Relaxed structures from a DFT study of a Si dangling bond (backed by three Si) near the interface of HfO2 on Si(001)

They can include metastable forms and reference structures, such as a clean host or a free molecule. Learned potentials proposed many of the starting structures, and made any amorphous part.

A reaction's end (FH3Hf39O90Si104), relaxed in r2SCAN:
237
Lattice="10.8885 0 0 0 10.8885 0 -0.3885 -0.5417 31.6355" pbc="T T T"
O 1.33 9.352 0.161
O 1.18 4.152 0.274
Si 7.641 8.405 0.386
Si 0.161 10.484 0.393
Si 5.365 10.732 0.425
Si 2.399 3.083 0.538
Si 10.862 5.201 0.636
Si 5.807 5.003 0.749
Si 2.395 8.224 0.685
Si 7.386 3.193 0.846
Si 1.233 1.32 1.672
Si 9.329 9.489 1.697
Si 6.517 1.324 1.901
Si 9.305 4.026 1.915
Si 3.956 4.118 1.935
Si 6.686 6.824 1.896
Si 3.929 9.515 1.871
Si 1.133 6.754 1.962
Si 8.018 -0.024 3.133
Si 10.726 2.607 3.143
Si 2.547 0.023 3.171
Si 5.276 8.143 3.233
Si 10.626 8.158 3.2
Si 5.197 2.676 3.304
Si 2.571 5.452 3.277
Si 8.038 5.476 3.282
Si 9.357 1.312 4.547
Si 1.185 4.019 4.535
Si 1.155 9.529 4.519
Si 6.664 9.517 4.542
Si 3.862 1.317 4.637
Si 6.622 4.075 4.58
Si 3.906 6.814 4.622
Si 9.378 6.804 4.648
Si 5.288 -0.036 5.925
Si 10.699 -0.032 5.927
Si 8.002 2.695 5.908
Si 10.751 5.402 5.929
Si 2.515 8.175 5.923
Si 7.986 8.164 5.949
Si 2.518 2.699 5.961
Si 5.263 5.427 5.956
Si 1.159 1.334 7.296
Si 6.638 1.336 7.292
Si 3.898 4.059 7.316
Si 9.364 4.056 7.271
Si 1.199 6.777 7.306
Si 6.63 6.798 7.296
Si 3.907 9.505 7.278
Si 9.351 9.505 7.316
Si 2.549 -0.019 8.624
Si 8.01 5.43 8.618
Si 5.252 8.14 8.647
Si 7.988 -0.023 8.675
Si 5.274 2.692 8.661
Si 10.707 2.705 8.651
Si 2.554 5.424 8.688
Si 10.709 8.132 8.664
Si 3.885 1.325 10.011
Si 9.36 1.353 10.017
Si 1.177 4.047 10.037
Si 6.657 4.085 9.98
Si 3.933 6.779 10.041
Si 9.352 6.758 10.025
Si 1.212 9.503 9.991
Si 6.6 9.494 10.022
Si -0.131 -0.006 11.34
Si 8.016 2.752 11.349
Si 5.225 -0.033 11.382
Si 2.541 2.68 11.397
Si 5.304 5.4 11.381
Si 10.719 5.412 11.407
Si 7.943 8.091 11.363
Si 2.561 8.153 11.369
Si 6.581 1.429 12.629
Si 9.354 9.495 12.588
Si 3.937 4.034 12.729
Si 1.241 6.771 12.728
Si 1.193 1.325 12.796
Si 9.364 4.06 12.796
Si 6.623 6.73 12.81
Si 3.883 9.486 12.791
Si 7.988 0.047 13.81
Si 10.689 8.148 13.96
Si 5.272 2.696 14.136
Si 2.647 5.415 14.099
Si 5.219 8.085 14.145
Si 2.544 -0.03 14.194
Si -0.126 2.728 14.171
Si 7.997 5.37 14.209
Si 6.686 9.593 15.153
Si 9.241 1.321 15.305
Si 9.472 6.764 15.414
Si 1.123 9.418 15.43
Si 1.314 4.09 15.519
Si 3.966 1.302 15.566
Si 6.597 4.021 15.61
Si 3.924 6.724 15.643
Si 8.116 8.34 16.433
Si 10.331 10.601 16.555
Si 0.342 5.864 16.722
Si 1.985 7.619 16.664
Si 5.556 -0.018 16.75
Si 7.684 2.291 16.793
Si 2.915 2.959 16.892
Si 5.145 5.201 17.106
O 9.183 9.484 17.196
O 6.638 1.104 17.331
O 6.979 7.646 17.325
O 4.032 4.016 17.569
O 10.594 0.425 18.017
H 8.385 2.836 17.982
O 5.005 9.884 17.958
H 2.164 8.053 18.067
O -0.009 5.412 18.232
O 2.355 2.314 18.285
O 5.737 5.753 18.533
Hf 5.977 7.994 19.034
Hf 9.235 10.224 19.302
O 7.722 8.977 19.399
Hf 1.001 1.392 19.461
O 1.676 10.287 19.535
O 3.911 7.879 19.573
Hf 3.679 9.991 19.699
O 10.581 2.835 19.782
O 8.581 6.144 19.838
O 8.092 0.893 19.873
O 4.339 1.051 19.926
O 5.982 3.007 20.019
Hf 10.119 4.854 19.973
Hf 3.952 3.158 20.208
O 10.12 8.736 20.297
Hf 6.834 4.947 20.437
O 2.49 4.548 20.484
O 5.493 9.712 20.613
O 8.51 3.771 20.656
O 6.522 7.121 20.742
O 10.493 0.371 20.777
Hf 6.256 0.877 20.766
O 2.097 1.962 21.067
O 4.823 5.05 21.052
Hf 3.345 6.607 21.134
Hf 8.389 7.843 21.162
Hf 9.216 2.001 21.378
O 0.358 5.276 21.541
Hf 0.866 9.574 21.472
O 1.531 7.641 21.574
O 2.957 10.063 21.629
O 7.625 9.901 21.877
O 7.311 1.934 22.172
O 4.069 2.865 22.242
Hf 1.67 3.806 22.283
O 4.425 7.664 22.325
O 9.15 6.349 22.407
O 6.911 4.944 22.486
O 5.251 0.453 22.638
O -0.216 2.825 22.553
Hf 3.206 0.86 22.743
O 10.196 8.737 22.845
Hf 5.703 9.108 22.752
O 3.05 5.425 22.933
Hf 0.173 6.766 22.997
Hf 5.034 4.52 23.225
O 7.427 7.966 23.236
O 1.086 -0.247 23.255
O 9.241 0.764 23.369
O 2.048 2.256 23.677
Hf 8.631 9.758 23.703
Hf 7.846 6.013 24.006
Hf 0.217 1.477 24.083
Hf 6.789 1.488 24.082
O 0.878 5.04 24.055
O 1.653 7.725 24.343
O 6.037 3.262 24.409
O 6.688 10.354 24.437
O 3.311 -0.259 24.49
O 5.734 5.998 24.503
O 9.949 6.66 24.831
O 4.976 8.589 24.752
Hf 2.636 5.986 24.948
O 3.683 4.23 25.094
O 8.565 4.427 25.192
Hf 1.67 9.573 25.262
O 0.264 2.86 25.533
O 5.128 1.343 25.561
O 8.034 1.521 25.723
O 8.888 9.613 25.691
O 0.735 0.397 25.79
Hf 10.531 4.803 25.759
O 7.662 7.04 25.837
Hf 4.797 10.279 25.893
Hf 5.685 7.254 26.095
Hf 4.388 2.982 26.421
O 1.424 5.655 26.542
O 3.674 6.823 26.495
Hf 9.422 7.769 26.564
O 0.365 8.703 26.733
Hf 7.799 3.297 26.806
O 3.067 9.479 26.78
O 5.94 4.201 26.889
O 6.247 9.194 27.038
Hf 8.026 -0.133 27.279
O 2.505 2.699 27.339
O 9.775 3.377 27.341
Hf 0.484 1.827 27.354
O 9.904 5.988 27.499
O 4.508 0.33 27.923
O 9.829 0.493 27.857
O 7.083 1.696 27.939
Hf 2.334 6.67 28.117
O 6.127 6.735 28.117
O 8.909 8.894 28.207
O 1.444 0.224 28.547
O 4.731 2.956 28.739
O 7.836 4.325 28.717
O 3.679 5.305 28.711
Hf -0.055 9.72 28.685
Hf 3.146 9.948 28.791
Hf 5.867 4.885 28.875
Hf 10.081 4.62 29.006
O 1.662 8.467 29
O 0.528 2.976 29.088
O 6.963 -0.433 29.163
Hf 2.505 3.627 29.151
O 1.197 5.369 29.175
Hf 6.391 8.491 29.162
Hf 5.683 1.187 29.269
O 4.415 8.48 29.26
O 7.494 7.374 30.499
O 10.213 10.241 30.512
O 4.459 0.008 30.652
O 2.777 2.448 30.744
F 7.012 2.191 30.824
O 5.41 4.808 30.806
O 9.763 5.123 30.903
H 2.66 7 31.169
O 6.109 9.055 31.596

A reaction's end (FH5Hf39O91Si104), relaxed in HSE06:
240
Lattice="10.8885 0 0 0 10.8885 0 -0.3885 -0.5417 31.6355" pbc="T T T"
O 6.498 9.642 0.042
O 1.306 9.391 0.166
O 1.15 4.185 0.279
Si 7.63 8.449 0.43
Si 0.163 10.547 0.4
Si 5.36 10.769 0.468
Si 2.387 3.144 0.562
Si 10.871 5.284 0.638
Si 2.369 8.274 0.721
Si 5.783 5.054 0.772
Si 7.333 3.238 0.926
Si 1.225 1.376 1.697
Si 9.326 9.544 1.709
Si 9.291 4.097 1.898
Si 6.664 6.87 1.923
Si 3.903 9.565 1.9
Si 6.482 1.359 1.965
Si 3.933 4.175 1.966
Si 1.125 6.802 2.007
Si 10.7 2.667 3.142
Si 8.008 0.016 3.159
Si 2.526 0.073 3.197
Si 10.605 8.208 3.221
Si 5.16 2.723 3.339
Si 2.558 5.5 3.315
Si 8.019 5.515 3.293
Si 5.25 8.187 3.254
Si 1.161 4.06 4.549
Si 1.137 9.573 4.537
Si 9.343 1.364 4.557
Si 6.604 4.117 4.593
Si 6.646 9.555 4.558
Si 3.834 1.361 4.668
Si 9.353 6.847 4.66
Si 3.892 6.861 4.651
Si 5.269 0.003 5.937
Si 10.68 0.014 5.936
Si 7.981 2.735 5.917
Si 10.729 5.444 5.938
Si 2.494 8.219 5.939
Si 2.487 2.741 5.98
Si 5.248 5.466 5.972
Si 7.963 8.201 5.963
Si 1.137 1.37 7.311
Si 6.62 1.373 7.299
Si 3.879 4.096 7.324
Si 9.344 4.093 7.277
Si 1.179 6.814 7.314
Si 6.613 6.833 7.31
Si 3.89 9.543 7.288
Si 9.331 9.545 7.32
Si 2.53 0.015 8.63
Si 7.992 5.463 8.624
Si 7.967 0.011 8.678
Si 5.253 2.725 8.664
Si 10.683 2.739 8.657
Si 2.533 5.458 8.692
Si 5.231 8.173 8.653
Si 10.688 8.168 8.666
Si 3.868 1.356 10.012
Si 9.34 1.383 10.018
Si 1.158 4.078 10.035
Si 6.639 4.114 9.979
Si 3.914 6.81 10.042
Si 9.335 6.789 10.026
Si 1.193 9.534 9.99
Si 6.581 9.525 10.022
Si 10.737 0.022 11.335
Si 7.996 2.78 11.345
Si 5.206 -0.006 11.379
Si 2.52 2.706 11.39
Si 5.285 5.427 11.375
Si 10.701 5.439 11.403
Si 7.922 8.118 11.356
Si 2.54 8.181 11.365
Si 6.564 1.453 12.62
Si 9.335 9.519 12.578
Si 3.918 4.057 12.715
Si 1.225 6.794 12.72
Si 1.175 1.349 12.787
Si 9.348 4.084 12.788
Si 6.606 6.755 12.8
Si 3.863 9.51 12.784
Si 7.97 0.068 13.797
Si 10.669 8.167 13.944
Si 5.251 2.717 14.118
Si 2.63 5.434 14.084
Si 5.199 8.105 14.132
Si 2.522 -0.009 14.181
Si -0.144 2.748 14.16
Si 7.979 5.393 14.193
Si 6.667 9.611 15.136
Si 9.227 1.335 15.291
Si 9.456 6.783 15.398
Si 1.102 9.431 15.41
Si 3.949 1.32 15.544
Si 1.301 4.109 15.501
Si 6.579 4.041 15.585
Si 3.909 6.735 15.623
Si 8.097 8.358 16.415
Si 10.311 -0.281 16.543
Si 1.968 7.628 16.635
Si 5.537 0 16.73
Si 0.324 5.876 16.701
Si 7.662 2.307 16.761
Si 2.902 2.974 16.872
Si 5.133 5.214 17.089
O 9.163 9.497 17.181
O 6.615 1.128 17.295
O 6.961 7.673 17.307
O 4.02 4.03 17.541
O 4.991 9.911 17.944
O 10.587 0.412 18.009
H 8.355 2.848 17.954
H 2.161 8.06 18.036
O -0.028 5.416 18.206
O 2.345 2.319 18.26
O 5.733 5.757 18.512
Hf 5.987 7.99 19.035
Hf 9.234 10.212 19.299
Hf 1.004 1.383 19.443
O 7.74 8.946 19.401
O 1.684 10.287 19.522
O 3.919 7.886 19.562
Hf 3.689 9.99 19.692
O 10.577 2.819 19.768
O 8.083 0.869 19.881
O 4.33 1.054 19.938
O 8.586 6.122 19.851
O 5.977 2.996 20.038
Hf 10.123 4.836 19.952
Hf 3.944 3.16 20.207
O 10.126 8.729 20.295
Hf 6.842 4.939 20.449
O 2.494 4.554 20.482
O 8.514 3.752 20.638
O 5.511 9.721 20.598
O 6.533 7.107 20.74
O 10.496 0.362 20.762
Hf 6.244 0.896 20.769
O 2.096 1.968 21.046
O 4.827 5.045 21.046
Hf 3.348 6.606 21.126
Hf 8.401 7.83 21.171
Hf 9.217 1.99 21.362
O 0.35 5.253 21.533
Hf 0.867 9.556 21.458
O 1.529 7.623 21.567
O 2.956 10.052 21.613
O 7.653 9.841 21.884
O 7.327 1.912 22.185
O 4.05 2.868 22.23
Hf 1.672 3.796 22.278
O 4.433 7.66 22.311
O 9.155 6.331 22.421
O -0.214 2.796 22.54
O 6.916 4.91 22.494
O 5.257 0.446 22.635
Hf 3.207 0.841 22.729
Hf 5.727 9.086 22.74
O 10.207 8.712 22.842
O 3.05 5.434 22.915
Hf 0.173 6.742 22.996
O 1.099 -0.263 23.236
Hf 5.023 4.517 23.209
O 7.438 7.932 23.253
O 9.236 0.735 23.405
O 2.052 2.234 23.657
Hf 8.64 9.717 23.726
Hf 7.861 5.979 24.021
Hf 0.223 1.452 24.06
Hf 6.801 1.456 24.097
O 0.888 5.026 24.052
O 1.65 7.712 24.333
O 5.946 3.2 24.403
O 6.702 10.326 24.406
O 3.325 -0.277 24.485
O 5.766 5.963 24.508
O 5.004 8.555 24.745
O 9.96 6.622 24.85
Hf 2.635 5.983 24.935
O 3.686 4.243 25.043
O 8.578 4.379 25.208
Hf 1.685 9.55 25.254
O 0.281 2.831 25.513
O 5.181 1.282 25.599
O 8.882 9.561 25.716
O 0.746 0.365 25.759
O 7.993 1.482 25.781
Hf 10.545 4.77 25.783
O 7.684 6.996 25.856
Hf 4.814 10.232 25.889
Hf 5.706 7.22 26.096
Hf 4.442 2.982 26.325
O 1.441 5.635 26.531
O 3.685 6.8 26.483
Hf 9.446 7.707 26.599
O 0.372 8.686 26.734
O 3.084 9.445 26.767
Hf 7.85 3.274 26.859
O 5.979 4.152 26.892
O 6.257 9.146 27.036
Hf 8.073 -0.165 27.312
Hf 0.563 1.795 27.308
O 2.594 2.647 27.27
O 9.832 3.336 27.352
O 9.931 5.921 27.532
O 4.551 0.256 27.932
O 9.887 0.463 27.858
O 7.228 1.691 28.091
Hf 2.347 6.608 28.113
O 6.139 6.701 28.121
O 8.959 8.871 28.23
O 1.489 0.173 28.526
O 4.769 2.905 28.741
O 7.843 4.325 28.715
O 3.732 5.263 28.665
Hf -0.018 9.687 28.692
Hf 3.17 9.895 28.772
Hf 5.878 4.851 28.883
O 0.682 2.902 29.022
O 1.684 8.415 28.987
Hf 2.61 3.563 29.116
Hf 10.142 4.509 29.088
O 6.982 -0.483 29.159
O 1.269 5.279 29.169
Hf 6.392 8.452 29.16
Hf 5.692 1.134 29.277
O 4.431 8.448 29.297
H 8.511 2.338 29.714
H 9.929 1.854 30.107
O 9.325 2.606 30.161
O 7.466 7.405 30.549
O 10.26 10.351 30.512
O 4.482 0.016 30.674
O 2.797 2.486 30.793
O 5.407 4.808 30.818
F 6.829 2.173 30.912
O 9.872 5.308 30.901
H 2.638 7.042 31.216

A reaction's end (FH5Hf39O91Si104), relaxed in HSE06:
240
Lattice="10.8885 0 0 0 10.8885 0 -0.3885 -0.5417 31.6355" pbc="T T T"
O 1.355 9.337 0.232
O 1.164 4.137 0.285
Si 7.61 8.397 0.402
Si 0.178 10.464 0.402
Si 5.333 10.71 0.44
Si 2.394 3.086 0.553
Si 7.373 3.242 0.737
Si 10.857 5.191 0.666
Si 2.404 8.204 0.749
Si 5.778 5.032 0.768
Si 1.22 1.322 1.68
Si 9.317 9.492 1.686
Si 6.513 1.366 1.831
Si 9.266 4.031 1.91
Si 6.669 6.831 1.926
Si 3.916 9.52 1.92
Si 3.939 4.129 1.953
Si 1.117 6.742 1.998
Si 7.998 0.001 3.096
Si 10.701 2.615 3.135
Si 2.524 0.032 3.192
Si 10.594 8.156 3.205
Si 5.191 2.668 3.282
Si 2.556 5.447 3.304
Si 8.026 5.478 3.292
Si 5.272 8.155 3.263
Si 9.335 1.315 4.536
Si 1.162 4.014 4.542
Si 1.131 9.525 4.521
Si 6.663 9.544 4.539
Si 3.854 1.328 4.637
Si 6.604 4.071 4.57
Si 3.894 6.818 4.635
Si 9.359 6.806 4.659
Si 5.275 -0.027 5.923
Si 10.677 -0.029 5.92
Si 7.984 2.698 5.9
Si 10.735 5.403 5.933
Si 2.496 8.179 5.924
Si 7.972 8.178 5.948
Si 2.503 2.701 5.96
Si 5.252 5.423 5.954
Si 1.142 1.333 7.289
Si 6.625 1.342 7.288
Si 3.883 4.062 7.313
Si 9.346 4.055 7.266
Si 1.184 6.779 7.305
Si 6.615 6.804 7.287
Si 3.893 9.509 7.271
Si 9.336 9.511 7.316
Si 2.533 -0.018 8.615
Si 10.691 2.705 8.642
Si 7.995 5.434 8.608
Si 5.236 8.142 8.638
Si 7.972 -0.019 8.67
Si 5.259 2.695 8.655
Si 2.539 5.426 8.683
Si 10.695 8.135 8.659
Si 3.87 1.326 10
Si 9.346 1.355 10.009
Si 1.161 4.048 10.025
Si 6.642 4.089 9.97
Si 3.918 6.782 10.032
Si 9.337 6.759 10.015
Si 1.198 9.505 9.982
Si 6.583 9.496 10.011
Si 10.742 -0.004 11.328
Si 8.002 2.756 11.336
Si 7.927 8.092 11.347
Si 5.21 -0.032 11.37
Si 2.525 2.679 11.381
Si 5.289 5.402 11.369
Si 10.705 5.413 11.394
Si 2.547 8.156 11.358
Si 6.567 1.43 12.612
Si 9.338 9.495 12.571
Si 3.92 4.033 12.709
Si 1.227 6.771 12.712
Si 1.179 1.326 12.781
Si 9.351 4.062 12.783
Si 6.61 6.733 12.794
Si 3.868 9.488 12.779
Si 7.973 0.046 13.792
Si 10.674 8.148 13.94
Si 5.256 2.697 14.114
Si 2.632 5.413 14.077
Si 5.205 8.085 14.127
Si 2.528 -0.029 14.178
Si -0.139 2.728 14.154
Si 7.983 5.375 14.189
Si 6.67 9.594 15.137
Si 9.231 1.317 15.283
Si 9.458 6.769 15.395
Si 1.105 9.415 15.409
Si 3.953 1.304 15.544
Si 1.302 4.092 15.499
Si 6.58 4.026 15.583
Si 3.91 6.717 15.616
Si 8.106 8.348 16.417
Si 10.317 10.598 16.545
Si 1.972 7.612 16.632
Si 5.542 -0.013 16.733
Si 0.325 5.862 16.7
Si 7.669 2.293 16.754
Si 2.905 2.962 16.87
Si 5.133 5.203 17.087
O 9.169 9.489 17.188
O 6.625 1.113 17.296
O 6.976 7.665 17.319
O 4.022 4.018 17.542
H 8.365 2.833 17.947
O 10.589 0.414 18.009
H 2.17 8.043 18.033
O 4.998 9.906 17.957
O -0.035 5.412 18.208
O 2.343 2.314 18.259
O 5.723 5.756 18.513
Hf 5.977 7.996 19.026
Hf 9.229 10.226 19.298
Hf 1.001 1.395 19.447
O 7.722 8.971 19.409
O 1.683 10.3 19.535
O 3.913 7.899 19.577
Hf 3.688 10.007 19.705
O 10.578 2.834 19.782
O 8.087 0.887 19.891
O 8.584 6.139 19.859
O 4.337 1.068 19.95
Hf 10.12 4.85 19.96
O 5.976 3.013 20.055
Hf 3.947 3.174 20.223
O 10.111 8.749 20.306
O 2.494 4.57 20.493
Hf 6.836 4.949 20.457
O 5.495 9.732 20.623
O 8.513 3.771 20.655
O 6.52 7.113 20.729
O 10.496 0.377 20.764
Hf 6.252 0.894 20.786
O 2.095 1.985 21.055
O 4.823 5.063 21.065
Hf 3.349 6.628 21.141
Hf 8.38 7.841 21.163
Hf 9.22 2.003 21.377
O 0.349 5.278 21.541
Hf 0.863 9.583 21.468
O 1.527 7.648 21.572
O 2.951 10.077 21.627
O 7.62 9.895 21.89
O 7.324 1.931 22.201
O 4.044 2.892 22.251
Hf 1.667 3.816 22.284
O 4.431 7.68 22.337
O 9.148 6.36 22.424
O 6.906 4.936 22.509
O -0.214 2.827 22.553
O 5.247 0.471 22.652
Hf 3.196 0.867 22.743
Hf 5.708 9.123 22.767
O 3.04 5.453 22.935
O 10.207 8.742 22.851
Hf 0.17 6.771 22.995
Hf 5.013 4.545 23.229
O 7.426 7.964 23.236
O 1.102 -0.231 23.253
O 9.268 0.753 23.365
O 2.044 2.265 23.677
Hf 8.634 9.761 23.699
Hf 7.853 6.013 24.023
Hf 0.218 1.486 24.082
Hf 6.769 1.495 24.105
O 0.874 5.05 24.068
O 1.649 7.739 24.336
O 5.941 3.244 24.431
O 6.708 10.368 24.434
O 3.331 -0.257 24.491
O 5.758 5.997 24.525
O 9.949 6.648 24.842
O 5.013 8.601 24.784
Hf 2.612 6.007 24.954
O 3.678 4.276 25.086
O 8.553 4.429 25.249
Hf 1.681 9.589 25.254
O 0.24 2.864 25.544
O 5.138 1.324 25.607
O 8.036 1.542 25.728
O 8.895 9.613 25.691
O 0.747 0.41 25.784
Hf 10.526 4.809 25.78
O 7.677 7.065 25.836
Hf 4.787 10.277 25.933
Hf 5.707 7.252 26.105
Hf 4.428 3.019 26.375
O 3.683 6.843 26.484
O 1.42 5.694 26.564
Hf 9.443 7.769 26.567
O 0.374 8.708 26.708
O 3.06 9.5 26.785
Hf 7.833 3.26 26.875
O 5.99 4.184 26.92
O 6.268 9.202 27.089
Hf 8.052 -0.169 27.281
Hf 0.516 1.83 27.349
O 2.545 2.704 27.315
O 9.801 3.417 27.392
O 9.896 5.994 27.536
O 9.841 0.517 27.85
O 7.07 1.62 27.939
O 4.549 0.274 27.969
Hf 2.398 6.703 28.123
O 6.167 6.712 28.129
O 8.949 8.919 28.192
O 1.476 0.236 28.517
O 4.733 2.937 28.748
O 3.719 5.281 28.655
Hf -0.019 9.728 28.651
Hf 3.155 9.957 28.826
O 7.783 4.156 28.872
Hf 5.831 4.882 28.912
Hf 10.218 4.648 29.045
O 1.664 8.472 28.989
O 0.596 2.983 29.078
Hf 2.567 3.606 29.144
O 1.271 5.377 29.196
O 4.346 8.38 29.185
Hf 6.328 8.463 29.19
O 7.026 -0.465 29.271
Hf 5.696 1.202 29.319
H 7.476 3.088 30.073
H 7.782 -0.194 30.548
O 7.471 7.384 30.508
O 10.345 10.19 30.486
O 4.429 -0.066 30.628
O 7.02 2.409 30.674
O 2.786 2.453 30.764
O 5.331 4.885 30.828
O 9.793 5.124 30.912
H 2.675 6.988 31.231
F 8.027 0.051 31.463
O 6.011 8.978 31.591

A reaction's end (FH3Hf39O90Si104), relaxed in HSE06:
237
Lattice="10.8885 0 0 0 10.8885 0 -0.3885 -0.5417 31.6355" pbc="T T T"
O 6.5 9.607 0
O 1.332 9.356 0.192
O 1.172 4.143 0.309
Si 7.637 8.416 0.406
Si 0.164 10.488 0.405
Si 5.37 10.741 0.449
Si 2.396 3.084 0.56
Si 10.861 5.2 0.651
Si 2.393 8.23 0.718
Si 5.809 5.003 0.765
Si 7.383 3.193 0.88
Si 1.23 1.322 1.691
Si 9.329 9.495 1.711
Si 6.512 1.325 1.933
Si 9.303 4.034 1.935
Si 6.683 6.828 1.91
Si 3.928 9.524 1.893
Si 3.955 4.12 1.951
Si 1.128 6.754 1.981
Si 2.543 0.027 3.189
Si 8.019 -0.022 3.15
Si 10.723 2.61 3.157
Si 5.272 8.146 3.247
Si 10.619 8.16 3.213
Si 5.19 2.68 3.323
Si 2.569 5.453 3.291
Si 8.032 5.481 3.295
Si 1.182 4.019 4.545
Si 1.151 9.529 4.529
Si 9.354 1.315 4.56
Si 6.618 4.079 4.589
Si 3.902 6.817 4.633
Si 6.662 9.518 4.552
Si 3.856 1.321 4.653
Si 9.372 6.807 4.66
Si 5.284 -0.035 5.931
Si 10.696 -0.032 5.934
Si 7.996 2.698 5.913
Si 10.747 5.403 5.934
Si 2.51 8.177 5.928
Si 2.511 2.702 5.971
Si 5.258 5.428 5.962
Si 7.98 8.166 5.958
Si 1.153 1.334 7.301
Si 6.633 1.338 7.293
Si 3.894 4.061 7.319
Si 9.359 4.057 7.272
Si 1.194 6.778 7.309
Si 6.624 6.799 7.3
Si 3.902 9.506 7.279
Si 9.346 9.507 7.32
Si 2.544 -0.02 8.622
Si 10.7 2.705 8.65
Si 8.005 5.43 8.616
Si 5.245 8.14 8.646
Si 7.982 -0.022 8.674
Si 5.268 2.692 8.66
Si 2.548 5.425 8.687
Si 10.704 8.132 8.663
Si 3.88 1.325 10.005
Si 9.353 1.353 10.013
Si 1.17 4.047 10.031
Si 6.652 4.085 9.974
Si 3.927 6.78 10.036
Si 9.346 6.758 10.02
Si 1.206 9.504 9.986
Si 6.593 9.495 10.017
Si -0.139 -0.006 11.331
Si 8.01 2.752 11.34
Si 5.219 -0.034 11.374
Si 2.533 2.677 11.385
Si 5.297 5.399 11.371
Si 10.713 5.411 11.398
Si 7.935 8.09 11.351
Si 2.554 8.154 11.36
Si 6.575 1.429 12.616
Si 9.345 9.493 12.574
Si 3.928 4.031 12.71
Si 1.234 6.77 12.714
Si 1.186 1.324 12.783
Si 9.358 4.06 12.785
Si 6.617 6.73 12.796
Si 3.875 9.486 12.78
Si 7.98 0.043 13.794
Si 10.68 8.146 13.941
Si 5.263 2.696 14.114
Si 2.638 5.411 14.077
Si 5.212 8.083 14.127
Si 2.535 -0.032 14.178
Si -0.133 2.726 14.155
Si 7.99 5.372 14.191
Si 6.675 9.592 15.137
Si 9.236 1.315 15.284
Si 9.463 6.767 15.396
Si 1.112 9.413 15.408
Si 3.958 1.302 15.541
Si 1.307 4.09 15.496
Si 6.586 4.024 15.583
Si 3.917 6.715 15.614
Si 8.109 8.346 16.417
Si 10.323 10.596 16.543
Si 1.978 7.609 16.63
Si 5.545 -0.015 16.73
Si 0.331 5.86 16.698
Si 7.673 2.291 16.755
Si 2.908 2.959 16.866
Si 5.136 5.201 17.084
O 9.176 9.485 17.183
O 6.627 1.111 17.292
O 6.977 7.662 17.315
O 4.024 4.017 17.531
H 8.369 2.832 17.946
O 4.997 9.903 17.948
O 10.595 0.412 18.005
H 2.176 8.039 18.031
O -0.027 5.409 18.204
O 2.344 2.307 18.251
O 5.726 5.753 18.507
Hf 5.979 7.995 19.026
Hf 9.236 10.222 19.295
Hf 1.006 1.392 19.446
O 7.728 8.968 19.402
O 1.683 10.294 19.53
O 3.913 7.89 19.569
Hf 3.687 9.999 19.701
O 10.584 2.831 19.776
O 8.093 0.883 19.878
O 4.342 1.059 19.942
O 8.588 6.137 19.85
O 5.982 3.007 20.04
Hf 10.123 4.848 19.957
Hf 3.956 3.164 20.228
O 10.116 8.743 20.302
Hf 6.839 4.945 20.447
O 2.499 4.559 20.49
O 8.517 3.767 20.647
O 5.499 9.72 20.609
O 6.526 7.11 20.723
O 10.499 0.373 20.761
Hf 6.258 0.879 20.775
O 2.103 1.978 21.051
O 4.828 5.052 21.058
Hf 3.351 6.614 21.136
Hf 8.385 7.839 21.159
Hf 9.222 1.999 21.37
O 0.353 5.276 21.535
Hf 0.865 9.577 21.467
O 1.531 7.644 21.574
O 2.953 10.071 21.622
O 7.621 9.894 21.884
O 7.325 1.922 22.182
O 4.061 2.875 22.25
Hf 1.667 3.812 22.28
O 4.432 7.671 22.32
O 9.153 6.359 22.416
O -0.213 2.821 22.548
O 6.914 4.943 22.492
O 5.25 0.458 22.64
Hf 3.201 0.861 22.74
O 10.205 8.742 22.848
Hf 5.706 9.113 22.758
O 3.054 5.437 22.933
Hf 0.173 6.77 22.994
Hf 5.032 4.529 23.229
O 7.428 7.964 23.233
O 1.099 -0.24 23.25
O 9.259 0.753 23.368
O 2.046 2.258 23.666
Hf 8.631 9.756 23.702
Hf 7.852 6.013 24.013
Hf 0.221 1.479 24.079
Hf 6.779 1.489 24.09
O 0.882 5.047 24.054
O 1.651 7.728 24.345
O 6.01 3.255 24.411
O 6.691 10.356 24.43
O 3.32 -0.259 24.488
O 5.749 5.997 24.51
O 9.951 6.653 24.834
O 4.988 8.588 24.759
Hf 2.633 5.992 24.947
O 3.688 4.245 25.093
O 8.569 4.425 25.206
Hf 1.676 9.58 25.258
O 0.265 2.858 25.534
O 5.132 1.337 25.58
O 8.023 1.519 25.728
O 8.885 9.607 25.691
O 0.745 0.403 25.783
Hf 10.535 4.802 25.762
O 7.67 7.042 25.839
Hf 4.801 10.275 25.897
Hf 5.695 7.251 26.102
Hf 4.397 2.991 26.413
O 1.43 5.658 26.542
O 3.676 6.825 26.494
Hf 9.434 7.77 26.561
O 0.366 8.715 26.729
Hf 7.815 3.291 26.826
O 3.072 9.488 26.777
O 5.953 4.185 26.903
O 6.247 9.182 27.042
Hf 8.042 -0.138 27.288
O 2.521 2.697 27.342
O 9.793 3.383 27.346
Hf 0.5 1.826 27.351
O 9.917 5.988 27.502
O 4.528 0.31 27.938
O 9.846 0.49 27.855
O 7.112 1.686 27.961
Hf 2.346 6.657 28.117
O 6.129 6.725 28.125
O 8.928 8.897 28.203
O 1.455 0.218 28.546
O 4.744 2.941 28.749
O 7.846 4.321 28.722
O 3.691 5.289 28.708
Hf -0.044 9.72 28.686
Hf 3.153 9.942 28.786
Hf 5.871 4.871 28.888
Hf 10.099 4.619 29.011
O 1.672 8.457 28.987
O 0.544 2.975 29.082
O 6.974 -0.448 29.161
Hf 2.518 3.617 29.159
O 1.216 5.357 29.177
Hf 6.388 8.485 29.165
Hf 5.703 1.173 29.279
O 4.418 8.48 29.271
O 7.482 7.39 30.52
O 10.236 10.236 30.52
O 4.483 0.016 30.674
O 2.768 2.456 30.767
O 5.418 4.793 30.82
F 7.014 2.175 30.867
O 9.782 5.113 30.909
H 2.657 7.009 31.202
